antimony(III) telluride, freestanding sheet / DFT-PBE / lowest optical phonon at the zone centre (negative if imaginary): 44.21 cm⁻¹
β-tin (#141) / DFT-PBE / lowest optical phonon at the zone centre (negative if imaginary): 42.78 cm⁻¹
O₅WZr (#107) / PET-OMAD-S (machine-learned potential) / lowest optical phonon at the zone centre (negative if imaginary): -161.8 cm⁻¹
HfSe₄Si (#65) / DFT-PBE / lowest optical phonon at the zone centre (negative if imaginary): -86.02 cm⁻¹
CeCo₄Si₄Y (#12) / PET-OMat-S (machine-learned potential) / lowest optical phonon at the zone centre (negative if imaginary): 110.8 cm⁻¹
hcp cobalt, (0001) in-plane biaxial strain of +0.8% / PET-OMat-S (machine-learned potential) / lowest optical phonon at the zone centre (negative if imaginary): 151.3 cm⁻¹
SSn₃Te₂ (#164), uniaxial [0001] strain of -1% / DFT-PBE / lowest optical phonon at the zone centre (negative if imaginary): -65.06 cm⁻¹
ZrTiS4 (P-3m1), -1.2% biaxial strain in the (0001) plane / PBE+D3(BJ) / lowest optical phonon at the zone centre (negative if imaginary): 40.84 cm⁻¹
Sr2TiNbSe6 (P-3m1) / DFT-PBE / lowest optical phonon at the zone centre (negative if imaginary): -82.16 cm⁻¹
ordered NiGe₀.₂₅Si₀.₇₅ (#6) / GFN1-xTB (tight binding) (remark: doubtful: it relaxed to a cell whose proportions differ from the given one's by over 8%) / lowest optical phonon at the zone centre (negative if imaginary): 77.02 cm⁻¹
Pt2CuAl (P4/mmm), +2.4% uniaxial strain along [001] / MACE-MPA-0 (machine-learned potential) / lowest optical phonon at the zone centre (negative if imaginary): 94.65 cm⁻¹
PdTiGe (P4/nmm) / SevenNet-l3i5 (machine-learned potential) / lowest optical phonon at the zone centre (negative if imaginary): 60.04 cm⁻¹
O₆PPbSb (#149) / MACE-MPA-0 (machine-learned potential) / lowest optical phonon at the zone centre (negative if imaginary): 72.70 cm⁻¹
HgMg₂SeTe₂ (#119), (001) in-plane biaxial strain of +2.4% / PET-MAD-S 1.6 (machine-learned potential) / lowest optical phonon at the zone centre (negative if imaginary): 35.49 cm⁻¹
FeNi₂Pd (#123) / PET-OMat-S (machine-learned potential) / lowest optical phonon at the zone centre (negative if imaginary): 145.9 cm⁻¹
hcp magnesium (#194) / MEAM (force field) / lowest optical phonon at the zone centre (negative if imaginary): 139.1 cm⁻¹